DFT results

formula; symmetry; case; theory; remark; result
(11-20)-oriented SrCuSb surface; P63/mmc; slab thickness = 4.5 Å; HSE06; -; electron affinity (EA) 2.5 eV
In4Se3S; -; sheet; r2SCAN; doubtful; ionization potential (IP) 6.3 eV
HfZrTi2As2; Cmcm; -; HSE06; -; volume per atom 17 Å^3/atom
CaPdZnGa; R3m; (11-20) surface, 8.7 Å film; r2SCAN; -; electronic DOS in a window of about ±0.2 eV centered on the Fermi energy 0.625 states/eV per atom